Computed values

KSc2Ta2N5 in R-3m by a learned potential, on a structure that the potential relaxed and DFT didn't -> volume after relaxation with a machine-learning interatomic potential instead of DFT 11.85 A^3/atom, ΔE<sub>f</sub> with both energy and relaxation from an ML potential instead of DFT -1.407 eV atom⁻¹, ΔE<sub>MLIP</sub> vs. competing phases (MLIP-relaxed, not DFT-relaxed) 113 meV atom⁻¹
Hf3GaC2 in P63/mmc, (0001) surface by r²SCAN -> surface energy σ 2.1 J/m^2